{"formula": "F6 Ga1 Li1 Rb2", "sg": "R-3m, #166", "xc": "HISS", "calculated largest spacing between adjacent energy levels near the Fermi level [eV]": 10.17, "calculated E_LUMO − E_HOMO [eV]": 10.17}
{"formula": "Ni3 Pt1", "sg": "I4/mmm, #139", "xc": "PBEsol+SOC", "total magnetic moment per atom [μ_B/atom]": 0.6, "experiment": "Ni0.75Pt0.25 (alloy): saturation moment per atom 0.44 μB"}
{"formula": "anti-ThCr2Si2-type La2BiO2", "case": "Sc_La defect, 1 of 10 replaced", "xc": "r2SCAN+rVV10", "substitution energy E_sub [eV]": 0.7}
{"formula": "W2S3Se", "sg": "R3m", "xc": "r2SCAN+D3(BJ)", "C44 [GPa]": 15.79, "ν (Hill average)": 0.217}
{"formula": "Ca9 In4", "sg": "I4/m, #87", "xc": "r²SCAN", "calculated band gap Eg [eV]": 0.0}
{"formula": "(001) Au2 Ca1 Mg4 surface", "sg": "P42/mnm, #136", "case": "8.9 Å thick film", "xc": "v2-sregTM", "electronic density of states near the Fermi level (within about 0.2 eV) [states/eV per atom]": 0.335}
{"formula": "MoVS3Se", "sg": "Cm", "case": "sheet, 2 layers", "xc": "LDA", "calculated band gap Eg [eV]": 0.0}
{"formula": "Au1 Mg3 N1", "sg": "Pm-3m, #221", "case": "neutral V_N defect, 40 atoms/cell", "xc": "HISS", "remark": "doubtful", "electronic density of states near the Fermi level (within about 0.4 eV) [states/eV per atom]": 0.282}
{"formula": "D024 TiPt3", "sg": "P63/mmc", "case": "Ge substituting for Ti (site 2 of 2), 1 in 12", "xc": "PET-OMat-S (machine-learned potential)", "substitution energy E_sub [eV]": 2.3}
{"formula": "(10-10) Cd1 La1 Pd1 surface", "sg": "P-62m, #189", "case": "13.2 Å thick film", "xc": "vdW-DF-cx", "remark": "doubtful: it includes the strain energy of another functional's geometry", "surface energy per unit area [J m-2]": 1.5}
{"formula": "Ca1 Ni2 P4", "sg": "Fddd, #70", "xc": "HSE06", "calculated band gap Eg [eV]": 0.0}
{"formula": "Cd4 Mg1 S3 Se2", "sg": "Cm, #8", "case": "Bi_Cd defect (next to 4 Se), 1 of 12 replaced", "xc": "PBEsol", "calculated largest spacing between adjacent energy levels near the Fermi level [eV]": 1.123, "calculated E_LUMO − E_HOMO [eV]": 0.000}
{"formula": "Cu1 Ir1 Ru1", "case": "(101) surface slab, around 10 angstroms thick, outermost copper swapped out for rhodium", "xc": "HISS", "calculated band gap Eg [eV]": 0.0}
{"formula": "Ca1 Ge3 Zn4", "sg": "P4/mmm, #123", "case": "Al_Ge defect (5-fold site), 1 of 12 replaced", "xc": "r2SCAN+SOC", "substitution energy E_sub [eV]": 0.1}
{"formula": "Mo1 Pd1 Ti1 Zr1", "sg": "F-43m, #216", "case": "neutral V_Mo defect, pure-element reservoirs, 32-atom supercell", "xc": "LAK", "remark": "doubtful: it includes the strain energy of another functional's geometry", "formation enthalpy [eV]": 0.7}
{"formula": "Hg3 Se2 Te1", "sg": "Cc, #9", "case": "Sb_Te defect, 1 of 6 replaced", "xc": "HSE06", "remark": "doubtful: it includes the strain energy of another functional's geometry", "substitution energy E_sub [eV]": 1.4}
{"formula": "Ca1 Cd2 La1", "sg": "Fm-3m, #225", "case": "Sc_Ca defect, x_Sc = 12.5%", "xc": "r²SCAN", "lattice constant a [angstrom]": 7.715, "average of the 8 shortest interatomic distances from the doping site [angstrom]": 3.221, "volume change per atom [%]": -1.355}
{"formula": "B1 Bi2 Pd6", "sg": "Fm-3m, #225", "xc": "PET-OMAD-S (machine-learned potential)", "formation enthalpy [eV atom⁻¹]": -0.3}
{"formula": "Re1 S6 Ta1 W1", "case": "nanosheet", "xc": "HISS", "EA [eV]": 4.3}
{"formula": "In4 Mg1 Sr5", "sg": "P4/mmm, #123", "xc": "HSE12s", "calculated band gap Eg [eV]": 0.0}
{"formula": "Mo2 Se4 Te2 Zr1", "case": "nanosheet", "xc": "HSE06", "remark": "doubtful", "workfunction [eV]": 4.9}
{"formula": "(101) Al1 Ca5 Mg4 surface", "sg": "P4/mmm, #123", "case": "7.6 Å thick film", "xc": "PBEsol", "calculated band gap Eg [eV]": 0.0}
{"formula": "chalcopyrite cadmium silicon arsenide", "sg": "I-42d, #122", "case": "Ge_As defect, 1 of 16 replaced", "xc": "PBEsol", "calculated largest spacing between adjacent energy levels near the Fermi level [eV]": 0.412, "calculated E_LUMO − E_HOMO [eV]": 0.000, "experiment": "undoped CdSiAs2 (I-42d): band gap 1.6 eV"}
{"formula": "(100) Mo5 Nb1 Ti1 surface", "sg": "Fmm2, #42", "case": "7.9 Å thick film", "xc": "r²SCAN", "workfunction [eV]": 3.8}